DFT results

MACE-MPA-0 (machine-learned potential) predicts that Fe4Cu3Pt2 (Imm2) has a bulk modulus B0 of 166 GPa.